Computed values

r2SCAN+rVV10 predicts that Ba2YGaTe5 (Cmc21) has a u_rms(Ga) along a at 298 K of 0.113 Å, a b-axis RMS displacement of Ga at 298 K of 0.123 Å, a square root of the c-axis mean-square displacement (MSD) of Ga at 298 K of 0.129 Å, a u_rms(Te) along a at 298 K of 0.106 Å, a b-axis RMS displacement of Te at 298 K of 0.119 Å and a square root of the c-axis mean-square displacement (MSD) of Te at 298 K of 0.119 Å.

r2SCAN+rVV10 gives SnGeTe2 (R3m) a square root of the c-axis mean-square displacement (MSD) of Sn at 298 K of 0.134 Å, an rms vibrational amplitude of tin in a direction perpendicular to c at 298 K of 0.128 Å, a square root of the c-axis mean-square displacement (MSD) of Ge at 298 K of 0.131 Å, an rms vibrational amplitude of germanium in a direction perpendicular to c at 298 K of 0.122 Å, a square root of the c-axis mean-square displacement (MSD) of Te at 298 K of 0.138 Å and an rms vibrational amplitude of tellurium in a direction perpendicular to c at 298 K of 0.112 Å.

DFT (r2SCAN) gives BaPt(PO4)2 (#12) a u_rms(Ba) along a at 298 K of 0.111 Å, a b-axis RMS displacement of Ba at 298 K of 0.117 Å, a square root of the c-axis mean-square displacement (MSD) of Ba at 298 K of 0.082 Å, a u_rms(Pt) along a at 298 K of 0.062 Å, a b-axis RMS displacement of Pt at 298 K of 0.055 Å and a square root of the c-axis mean-square displacement (MSD) of Pt at 298 K of 0.067 Å.

r2SCAN+rVV10 predicts that MgAl2Te3Se (#1) has a u_rms(Mg) along a at 298 K of 0.127 Å, a b-axis RMS displacement of Mg at 298 K of 0.123 Å, a square root of the c-axis mean-square displacement (MSD) of Mg at 298 K of 0.136 Å, a u_rms(Al) along a at 298 K of 0.116 Å, a b-axis RMS displacement of Al at 298 K of 0.117 Å and a square root of the c-axis mean-square displacement (MSD) of Al at 298 K of 0.111 Å.